Calculated properties

CCSD(T)//ωB97X-D3(BJ) run on the gas-phase dissociation SiCl2(OH2) → SiCl(OH2) + Cl (remark: not checked against measurements) finished: bond cleavage energy at 0 K = 4.43 eV
HISS run on F_O in amorphous In-Ga-Zn-O (In:Ga:Zn = 3:1:2) (remark: a learned potential made the glass; not checked against measurements; the sites that gave a value needn't be typical) finished: standard deviation across sites of the reaction energy ΔE for V_O (q = 0) + ½F2 → filled vacancy (q = +1) at EF = E_CBM = 0.56 eV, standard deviation across sites of the reaction energy ΔE for V_O (q = +2) + ½F2 → filled vacancy (q = +1) at EF = E_CBM = 0.61 eV
LDA run on antiparallel bilayer SnS2 sliding from AbC AcB to AbC BaC stacking, biaxial strain ε = +4%, site order: bottom to top, uppercase = anion (remark: not checked against measurements) finished: γDW (shear, Frenkel-Kontorova) = 0.868 eV/nm, tensile domain wall energy γDW from the Frenkel-Kontorova model = 1.361 eV/nm, tensile DW width (FK model) = 3.95 nm
ωB97M-V//ωB97X-D3(BJ) run on gaseous O3, name: ozone (remark: spin-contaminated) finished: spin multiplicity of the ground state = 1
DD-PBE0 on HSE06 geometries run on rutile titanium dioxide, point defect W_Ti, charge +1, spin 1/2, about D2h symmetry finished: net spin magnetization summed over all O sites = 0.15 electrons, net spin magnetization summed over all Ti sites = 0.28 electrons, net spin magnetization summed over all W sites = 0.57 electrons
optB88-vdW//rev-vdW-DF2 run on reaction Ru(chd)* → Ru* + chd* on Ru/Si-terminated CsCl-type RuSi(110), chd: 1,3-cyclohexadiene (remark: this method puts whole depositions too far uphill) finished: ΔrE for separately adsorbed species = 1.10 eV
rev-vdW-DF2 with spin-orbit coupling run on 5L-MoSe2 in the AbA/CaC/AbA/CaC/AbA configuration, stacking written from the bottom layer up, anion sites capitalized (remark: not checked against measurements) finished: difference in mean electrostatic potential at the atomic sites (layer 2 minus layer 1, counted from the bottom) = 61.1 mV, difference in mean electrostatic potential at the atomic sites (layer 3 minus layer 2, counted from the bottom) = -49.8 mV, difference in mean electrostatic potential at the atomic sites (layer 4 minus layer 3, counted from the bottom) = 49.8 mV, difference in mean electrostatic potential at the atomic sites (layer 5 minus layer 4, counted from the bottom) = -61.1 mV
DD-PBE0 on HSE06 geometries run on 4H-SiC [P63mc], Fe on Si's site, 4H polytype, charge 0, spin 2, on the hexagonal site of Si, about Cs symmetry, nucleus: Si with 4 C at 1.88 to 1.90 Å, 3.07 Å from the atom with the most spin, mean of 2 alike (remark: the isotropic part lacks core polarization) finished: ²⁹Si isotropic hf coupling (Axx + Ayy + Azz)/3 = -7.83 MHz, anisotropic HF interaction constant b for ²⁹Si (defined by A∥ = a + 2b) = -0.46 MHz